Calculated properties

BLYP gives phenacite-type germanium(IV) nitride(0001) (6.2 Å thick film) an electron affinity (EA) of 5.06 eV.

MS2 predicts that the (110) surface of zinc-blende GaAs (F-43m) (4.1 Å film) has an electron affinity (EA) of 3.73 eV. Experiment gives it an electron affinity of 4.07 eV (single crystal, (110) face, photoelectric threshold minus gap).